Cu2O(100) with bridging OH at an areal density of 5.6/nm², standing in for copper's native oxide, reaction Ru(chd)(CO)3 → Ru(chd)(CO)2* + CO (Ru(chd)(CO)3 = tricarbonyl(1,3-cyclohexadiene)ruthenium), 1.43 nm² cell | rev-vdW-DF2//r²SCAN+rVV10 (remark: r2SCAN+rVV10 missed its lab check on barriers) | transition-state energy relative to the adsorbed state: 1.24 eV | saddle-point energy relative to the isolated reactants: 0.65 eV
coincidence interface of tetragonal MoSi2(110) with Ti-terminated TiN(111), matched at 4:9 surface cells, rotated by 0.1°, TiN strained by 0.9% and 0.6% | r²SCAN+rVV10 (remark: not checked against measurements; an idealized interface) | work of cleaving inside the MoSi2, leaving its interfacial layer attached: 4.49 J/m^2
Pca2₁ ZrO2 with 3.12% Sc on cation sites and 1.56% Cl on anion sites, stress-free, one quasi-random Zr31ScO63Cl cell | HSE06 hybrid DFT (remark: not checked against measurements) | B_VRH: 195 GPa | shear modulus G (VRH): 105 GPa
thermal ALD of MoSi2 on Si-terminated tetragonal MoSi2(112) from MoH2Cp2, then SiH4, then H2, doses: 10 Pa for 2 s then 100 Pa for 10 s then 100 Pa for 10 s, with 5 s purges | a mean-field microkinetic model on RPBE//rev-vdW-DF2 (worse than guessing on published processes) (remark: this model missed its lab check; growth from the precursor alone may be false; the model has no sink for the precursor's carbon, so any that stays limits growth; saturation is unsure, as dense layers rebuild the surface; no growth of MoSi2; that may be false, as this functional puts deposition too far uphill) | net growth per cycle (GPC) of Mo at 100 °C: 0.00 atoms/nm² | net growth per cycle (GPC) of Si at 100 °C: 0.00 atoms/nm² | net growth per cycle (GPC) of Mo at 200 °C: 0.00 atoms/nm² | net growth per cycle (GPC) of Si at 200 °C: 0.00 atoms/nm² | net growth per cycle (GPC) of Mo at 300 °C: 0.00 atoms/nm² | net growth per cycle (GPC) of Si at 300 °C: 0.00 atoms/nm²
lone Mo ad-atom directly on TiC(100), with no layer in between | transition-state theory on r²SCAN+rVV10 (remark: this method missed its lab check on barriers) | adatom hop rate per path along the easy diffusion direction at 25 °C: 2.9e-05 s⁻¹ | adatom hop rate per path along the easy diffusion direction at 100 °C: 0.097 s⁻¹ | adatom hop rate per path along the easy diffusion direction at 250 °C: 1000 s⁻¹ | adatom hop rate per path along the easy diffusion direction at 400 °C: 170000 s⁻¹
amorphous fluorinated silicon oxide (SiOF) with 7 at.% fluorine (simulation cell Si36F8O68), one Kr atom, at one cell's bottleneck, in a ring of 11 Si and 11 O atoms, centred 2.11 Å from the nearest atom of the undisturbed glass, closest contact Kr to O 2.88 Å, at the transition state | r²SCAN+rVV10 (remark: the glass is a bond-switching model) | krypton partial charge from Bader analysis: 0.02 e | max. glass-atom displacement: 0.95 angstrom | glass deformation energy E_def: 0.66 eV
a-SiO2 (4.1 OH/nm²), reaction EtOH → OEt* + H* (by O-H scission, opening one of the surface's Si-O bonds; EtOH = ethanol), 1.45 nm² cell | optB88-vdW//r²SCAN+rVV10 (remark: r2SCAN+rVV10 missed its lab check on barriers; a lower path may exist; one patch of a glass that a learned potential made; the slab has a lower form) | transition-state energy relative to the adsorbed state: 1.47 eV | saddle-point energy relative to the isolated reactants: 0.36 eV
CH3-terminated Si(111) (one CH3 per surface Si atom), O atom (in H2O, which has no bond to the surface; bonded to 2 H) of reacted H2O2 (split into H2O (with no bond to the surface) and O (on Si)), coverage 0.87 per nm² | PBEsol ΔSCF on r²SCAN+rVV10 geometries (remark: other products may be lower; less sure, as electrons probably drifted into a level that the hole pulls down) | binding energy E_b of the oxygen 1s level with respect to the vacuum level of the surface without adsorbates (calibrated to one measured line): 537.88 eV
amorphous oxide of In and Zn in the atomic ratio 1:2, 11 non-hydroxyl O atoms (those within 4 Å of the defect) at interstitial H (charge -1; as a hydroxyl; nearest metals Zn at 2.5 Å, Zn at 2.5 Å, In at 2.5 Å, Zn at 2.6 Å and Zn at 2.8 Å) | r2SCAN meta-GGA (remark: not checked against measurements; a learned potential made the glass; metals trap two of the electrons, and in HSE06 such forms are almost never as stable as charge +1; without the cell's charged background, about 0.2 eV higher per unit of positive charge) | mean O 1s binding energy shift in the initial-state approximation, relative to the same atoms without the defect: 0.00 eV
AlAs(110) surface without adsorbates, reaction Sb (adatom) + As (top layer) → Sb (top layer) + As (adatom) (an adatom's exchange into the top layer), 1.36 nm² cell | RPBE//r²SCAN+rVV10 (remark: not checked against measurements) | reaction energy (negative = exothermic): 0.54 eV
F⁻ attack on a B(OH)2-NHSiH3 cluster representing SiBN with B–N bond rupture in aqueous medium, 3 further explicit waters, etchant at 1 mol/L, associative path | DLPNO-CCSD(T)/CBS//B3LYP-D4 plus ωB97M-V/SMD solvation (remark: this method missed its lab check) | complexation free energy at 25 °C (reactant complex minus separated reactants): 22.6 kJ mol⁻¹ | Gibbs energy of activation Δ‡G for TS1 measured from the isolated reactants (formation of the B-F bond, 25 °C): 65.6 kJ mol⁻¹ | free-energy difference at 25 °C (first intermediate, an adduct, minus separated reactants): 44.3 kJ mol⁻¹ | G_rel of intermediate 2 (adduct, 25 °C, reference: reactants at infinite separation): 72.1 kJ mol⁻¹ | Gibbs energy ΔG of transition state 3 (hydrogen transfer step) with respect to infinitely separated reactants at 25 °C: 79.1 kJ mol⁻¹ | free energy of adduct intermediate IM3 with respect to the isolated reactants at 25 °C: 70.1 kJ mol⁻¹
WSi2 (I4/mmm), Li hopping between interstitial positions | RPBE on r²SCAN geometries (remark: not checked against measurements) | migration barrier within the (001) plane: 2.12 eV | upper bound on the 3D migration barrier: 2.99 eV
Ir (Fm-3m), phosphorus on an iridium site at a coherent twin boundary (CTB) on (111) | r2SCAN meta-GGA (remark: not checked against measurements; a lower structure may be missing) | E_seg at the site nearest the fault plane, negative for binding: -0.148 eV
baddeleyite-type HfO2, N-on-O substitution complexed with a C-on-O substitution, charge 0, spin 1/2, on the O site with 4 Hf at a mean 2.20 Å and the O site with 3 Hf at a mean 2.08 Å, about C1 symmetry | HSE06 hybrid DFT (remark: this charge is never the stable one) | total net spin on carbon atoms: 0.59 electrons | total net spin on hafnium atoms: 0.12 electrons | total net spin on nitrogen atoms: 0.16 electrons | total net spin on oxygen atoms: 0.14 electrons
reaction CoH(PF3)4(g) + 2 Al(CH3)2Cl(g) → CoAl(s) + Al(CH3)Cl2(g) + 4 PF3(g) + 2 CH3(g) + CH4(g) | rev-vdW-DF2 (remark: this method missed its lab check, putting depositions too far uphill) | reaction energy without zero-point or thermal corrections: 3.98 eV | ΔG_rxn (200 °C, each gas at 1 bar): 0.24 eV | ΔG_rxn (300 °C, each gas at 1 bar): -0.46 eV | ΔG_rxn (400 °C, each gas at 1 bar): -1.15 eV
CH2CO adsorbed on Rh(211) | detailed balance with unit sticking on r²SCAN+rVV10//rev-vdW-DF2 (remark: the same calculation in rev-vdW-DF2 missed its lab check on binding energies; the slab's lower magnetic state isn't used) | log10(k_d/s⁻¹) for desorption at 200 °C: -7.6 | log10(k_d/s⁻¹) for desorption at 300 °C: -3.2 | log10(k_d/s⁻¹) for desorption at 400 °C: 0.0